Calculated properties

With DFT-LDA, we obtain for GeSi4C5 (space group P3m1) (on the lattice of SnSi4C5) a calculated E_g (direct) of 2.813 eV. With revPBE, we obtain for NiAg (space group Cmmm) (remark: doubtful) a density of states within about 0.2 eV of the Fermi energy of 0.987 states/eV per atom and a spin polarization near E_F of -46.58 %. With DFT-LDA, we obtain for MnFeNi6 (space group P4/mmm) (-3% biaxial strain in the (001) plane) a density of states within about 0.2 eV of the Fermi energy of 0.826 states/eV per atom, a spin polarization near E_F of -25.33 % and a largest local magnetic moment (spin contribution) of 2.902 μ_B. With DFT (PBE), we obtain for Fe8Co5Pd3 (space group Cmm2) a maximum first-shell bond length around iron of 3.049 Å.